At the optB88-vdW//r2SCAN+rVV10 level, the reaction Cl* + SiH4 → H* + SiH3Cl on Si(100)-(2×1):Cl with one Cl per dimer atom (1.18 nm² of surface per supercell) (remark: not checked against measurements; the gaseous product is hardly bound there) shows an energy change of reaction from isolated reactants to adsorbed products of 0.05 eV. According to r2SCAN-D4//ωB97X-D3(BJ), the gas-phase dissociative ionization e⁻ + Si(OMe)3(OtBu) → Si(OMe)2(OtBu)⁺ + OCH3 + 2 e⁻ (remark: not checked against measurements) has a thermodynamic energy threshold E$_{thr}$ at 0 K of 10.90 eV. According to r2SCAN+rVV10, the reaction SiMe3Cl → SiC3H9* + Cl* (SiMe3Cl = chlorotrimethylsilane) on bare Mo(110) (1.12 nm² cell) (remark: not checked against measurements) has a reaction energy before product desorption, relative to the separated reactants, with the surface annealed of -2.64 eV. At the PBEsol on HSE06 geometries level, a Zn–N defect pair (ZnGa–NO) in monoclinic indium gallium zinc oxide InGaZnO$_4$ (space group P2/m) (Ga and Zn ordered in rows, charge +3, spin 1/2, on the O site with 1 Ga and 3 In at a mean 2.15 Å, about C1 symmetry, nucleus: Zn with 4 O at 1.88 to 2.07 Å, part of the defect, 2.74 Å from the atom with the most spin) (remark: the isotropic part lacks core polarization) shows an a$_{iso}$(⁶⁷Zn) of 4.34 MHz and a Zn-67 anisotropic HFCC A$_{dip}$ (A∥ = A$_{iso}$ + 2A_dip) of 0.77 MHz. According to r2SCAN-D4//ωB97X-D3(BJ), gas-phase negative ion formation via e⁻ + COF$_2$ → CF$_2$ + O⁻ (remark: not checked against measurements) has a thermodynamic energy threshold E$_{thr}$ at 0 K of 5.49 eV. At the DFT-HSE06 level, C interstitial inside the layer of free-standing monolayer 2H-WSe$_2$ (remark: the same atoms are lower as another defect; such sites, shapes and spins missed their lab check) shows a net spin magnetic moment (q = +1) of 1 Bohr magnetons, a d(C–W) to the nearest neighbour at q = +1 of 2.01 Å, a Bader partial charge on the C atom, cell charge +1 of -0.87 e, a net spin magnetic moment (q = 0) of 0.0 Bohr magnetons, a d(C–W) to the nearest neighbour at q = 0 of 2.07 Å and a Bader partial charge on the C atom, cell charge 0 of -0.84 e. According to ωB97M-V/SMD//B3LYP-D4 with no outer waters, [Ti(NH$_2$O)(OH)(H$_2$O)$_4$]²⁺ dissolved in water (distorted pentagonal bipyramidal, singlet, ligand bound by 1 O on N and 1 amine N; ligand, in any protonation state: hydroxylamine) has an IAO-derived charge on the titanium atom of 1.46 e, a total IAO charge on coordinated NH$_2$O of -0.05 e, a mean IAO charge of the aqua ligands of 0.21 e, a hydroxide ligand IAO charge of -0.26 e and a maximum hydrogen IAO charge of 0.448 e. At the optB88-vdW//rev-vdW-DF2 level, SiCl$_3$CH$_3$* -> SiCl$_2$CH$_3$* + Cl* on PtSi(011) with Si termination, in the b < a < c setting (remark: not checked against measurements) shows a ΔE of reaction with adsorbates at infinite separation of -1.34 eV. According to DFT-r2SCAN, a H–vacancy defect pair (H$_\text{i}$–Va$_\text{O}$) in baddeleyite-type HfO$_2$ (lowest-energy configuration for each charge state) (remark: the supercell may bias an open shell's anisotropy; not checked against measurements) has a min eig(P$_{ij}$), elastic dipole tensor, q = -2, E$_F$ − E$_{VBM}$ = 0 (positive for expansion) of -3.8 eV, an intermediate principal value of the elastic dipole tensor (positive = expansive) for charge state -2, Fermi level at the VBM of 1.2 eV and a maximum eigenvalue of the elastic dipole tensor P$_{ij}$ for q = -2 and E$_F$ = E$_{VBM}$ (positive = expansive) of 12.5 eV. According to harmonic transition-state theory on rev-vdW-DF2, the elementary step CH$_2$CC* + * → CHCC* + H* on RuAl(100) with Al termination (remark: this method missed its lab check on barriers) has a log₁₀ of the forward rate constant k$_f$ (s⁻¹) at 200 °C of 0.9, a log₁₀ of the forward rate constant k$_f$ (s⁻¹) at 300 °C of 3.2, a log₁₀ of the forward rate constant k$_f$ (s⁻¹) at 400 °C of 4.8 and a log10 of the reverse rate coefficient in s⁻¹ per surface site at 300 °C, for unit coverages of the reacting species of 5.2. According to DFT-HSE06, a C–Al defect pair (CSi–AlSi) in β-Si$_3$N$_4$ (charge 0, spin 1/2, about C1 symmetry, nucleus: Si with 4 N at 1.72 to 1.74 Å, 1.72 Å from the atom with the most spin, the higher in isotropic coupling's size of 2 such) (remark: the isotropic part lacks core polarization) has a ²⁹Si principal hyperfine coupling constant (smallest in magnitude) of 30.1 MHz, a ²⁹Si A-tensor principal component of second-largest magnitude of 31.1 MHz and a ²⁹Si HF tensor principal value A$_{ii}$ (largest in magnitude) of 32.5 MHz. According to r2SCAN with semicore states, a Zn atom (bonded to 4 O at 1.91 to 2.08 Å) (the 3rd highest in coupling of 3 such) in a-InGaZnO (In:Ga:Zn = 2:2:1) (melt-quench model no. 1, without defects) (remark: such values missed their lab check; a learned potential made the glass) has a ⁶⁷Zn NMR quadrupolar coupling parameter C_Q of -23.3 MHz. At the ωB97M-V//ωB97X-D3(BJ) level, the gas-phase ion-pair formation e⁻ + AlH3(SMe2) → AlH3⁻ + Me2S⁺ + e⁻ (remark: not checked against measurements) shows a thermodynamic energy threshold E$_{thr}$ at 0 K of 9.18 eV. At the LAK on r2SCAN geometries level, an In atom (neighbours O at 2.08, 2.15, 2.20, 2.24 and 2.26 Å; H at 1.84 Å; nearest metal Zn at 2.94 Å; 1.84 Å from the defect) at interstitial H (charge -1; as H on metal; nearest metals In at 1.8 Å, Zn at 1.9 Å, Zn at 1.9 Å, Zn at 2.3 Å and Ga at 3.2 Å) in a-InGaZnO (In:Ga:Zn = 2:1:1) (remark: such values missed their lab check, which had only other elements; a learned potential made the glass; usually not the lowest form at this charge) shows a ¹¹⁵In C_Q of 215 MHz and an asymmetry parameter η of the electric field gradient tensor of 0.28. According to ωB97M-V/SMD//B3LYP-D4, the aqueous cleavage of the Si-O bond of Si(OH)3-OSi(OH)3 (a cluster model of SiO2) by HF2⁻ (6 further explicit waters, etchant at 1 mol/L, associative path) (remark: this method missed its lab check; the change with temperature is unreliable) has an overall free-energy barrier ΔG‡ (80 °C, largest climb from the reactants or any earlier minimum) of 57.9 kJ mol⁻¹ and a lg(k/s⁻¹) per bond from Eyring theory at 80 °C and c(etchant) = 1 mol/L of 4.3. According to RPBE//r2SCAN+rVV10, the reaction Cl* + H* → HCl(g) (recombinative desorption) at neighbouring atoms of two dimers in one row (Si-Cl and Si-H) on otherwise adsorbate-free Si$_{0.25}$Ge$_{0.75}$(001) 2×1 surface, epitaxially strained to Si (−3.0%) (slab model with a 2.36 nm² lateral cell) (remark: r2SCAN+rVV10 missed its lab check on barriers; a state with two lone dangling bonds may have a lower, spin-polarized form; one random arrangement of the alloy; the saddle may be that of another motion) has a forward reaction barrier, E$_a$,fwd of 2.06 eV, a ΔE‡_rev (adsorbed products) of 0.03 eV and an effective energy barrier including the desorption step (largest climb from any state to any later state) of 2.06 eV.